DFT results

compound & space group & system & functional & remark & result & measured \\
\hline
Y$_{2}$GaAu & Amm2 & - & DFT-LDA & doubtful: the cell and its end members may not have kept one structure & mixing energy relative to YGa and YAu in the Cmcm structure 30.32 meV per atom & - \\
Ba$_{2}$Mg$_{3}$AlGe$_{4}$ & P$\bar{4}$m2 & - & HSE06 hybrid DFT & - & formation energy per atom -0.46 eV atom⁻¹ & - \\
YbCoIn$_{5}$ & P4/mmm & neutral In vacancy ($\mathrm{V_{In}}$) (12-fold site), 28-atom cell, from the pure elements & r2SCAN meta-GGA & - & E$_{form}$ 1.29 eV & - \\
CoCu$_{2}$Al$_{4}$ & R$\bar{3}$m & - & SevenNet-0 (machine-learned potential) & - & mean atomic volume 13.8 Å³/atom & - \\
HgGeSe & P3m1 & (11-20) surface, 5.9 Å film & r2SCAN meta-GGA & - & electron affinity 3.77 eV & - \\
Ba2OsH6 & Fm-3m & - & HSE06 hybrid DFT & - & calculated minimum direct energy gap 3.422 eV & - \\
In$_{2}$Al$_{3}$GaAs$_{4}$Sb$_{2}$ & P1 & - & optB88-vdW & doubtful: it includes the strain energy of another functional's geometry & mixing energy relative to InAl$_{2}$As$_{2}$Sb and InGa$_{2}$As$_{2}$Sb in the Cm structure -2.057 meV per atom & - \\
inverse Heusler Fe$_{2}$CoGe & - & (1 1 0) facet, 8.0 Å film & r2SCAN meta-GGA & - & surface energy γ 1.85 J m⁻² & - \\
As2Se3 & C2/m & Pd substituting for As (6-fold site), 1 in 12 & DFT (PBEsol) & doubtful: it includes the strain energy of another functional's geometry & ΔE$_{sub}$ 0.08 eV & - \\
SrMgGe & Pnma & (1 0 0) facet, 11.6 Å film & optPBE-vdW & doubtful: it includes the strain energy of another functional's geometry & surface energy γ 1.12 J m⁻² & - \\
NbMo2SSe5 & Cm & - & r2SCAN+D3(BJ) & - & formation energy per atom -0.88 eV atom⁻¹ & - \\
α-quartz GeO$_{2}$ & P3$_{1}$21 & Rh dopant on a Ge site ($\mathrm{Rh_{Ge}}$), 16.7% Rh & HSE12 & - & calculated largest E$_{g}$ near the Fermi energy 3.176 eV; calculated highest occupied to lowest unoccupied eigenvalue gap 3.176 eV; total magnetic moment per cell 1 Bohr magnetons; maximum atom-resolved spin moment 0.661 Bohr magnetons & undoped GeO2 (hexagonal, quartz type, P3121): band gap = 6.6 eV \\
Ta$_{2}$W$_{2}$S$_{7}$Te & P1 & neutral S vacancy ($\mathrm{V_{S}}$) (site 2 of 7), 24-atom cell & r2SCAN+D3(BJ) & - & average outward displacement of the defect's nearest neighbors -0.103 Å; largest displacement magnitude among host-lattice atoms 0.137 Å & - \\
Pt$_{5}$Se$_{9}$Te & P3m1 & - & OFR2 & - & DOS within ~0.4 eV of E$_{F}$ 0.277 states/eV per atom & - \\
W$_{3}$Mo$_{3}$Al$_{2}$ & Pmm2 & - & DFT-LDA & - & formation energy per atom -0.18 eV atom⁻¹ & - \\
LaYMn$_{2}$Al$_{6}$ & Fm$\bar{3}$m & - & DFT (PBEsol) & - & bulk elastic modulus 93 GPa & - \\
MgSiO$_{3}$ post-perovskite & - & Ir dopant on a Mg site ($\mathrm{Ir_{Mg}}$), 1 in 6 & LAK & - & calculated largest E$_{g}$ near the Fermi energy 2.225 eV; calculated highest occupied to lowest unoccupied eigenvalue gap 2.225 eV & undoped MgSiO3 (enstatite, Pbca): band gap = 8.8 eV (300 K, normal-incidence specular reflectance) \\
CrSbS$_{3}$ & Pnma & (0 0 1) facet, 6.3 Å film & mBEEF & - & ionisation energy 5.55 eV & - \\
L12 Pd$_{3}$Sn & - & As dopant on a Sn site ($\mathrm{As_{Sn}}$), 1 in 8 & DFT-LDA & - & calculated highest occupied to lowest unoccupied eigenvalue gap 0.000 eV & - \\
Ga$_{8}$TeSe$_{5}$S$_{2}$ & P1 & neutral Ga vacancy ($\mathrm{V_{Ga}}$) (site 3 of 8), 32-atom cell & HSE06+D3(BJ) & - & calculated highest occupied to lowest unoccupied eigenvalue gap 0.000 eV & - \\
Pb$_{3}$Sn$_{2}$Se$_{5}$ & R$\bar{3}$m & (11$\bar{2}$0) facet, 6.4 Å film & MVS & - & ionisation energy 4.12 eV & - \\
Pd$_{7}$Sn & Fm$\bar{3}$m & Al dopant on a Sn site ($\mathrm{Al_{Sn}}$), 1 in 4 & OFR2 & - & DOS within ~0.4 eV of E$_{F}$ 1.113 states/eV per atom & - \\
AuCu & I41/amd & (001) surface, 12.0 Å film & r2SCAN meta-GGA & - & work function 4.81 eV & - \\
NaGaTe2 & I-42d & I substituting for Te, 1 in 16 & DFT (PBEsol) & doubtful: the moment doesn't fit the electron count, so bands are partly filled on this k-mesh & total magnetic moment per cell 0.749 Bohr magnetons; maximum atom-resolved spin moment 0.095 Bohr magnetons & - \\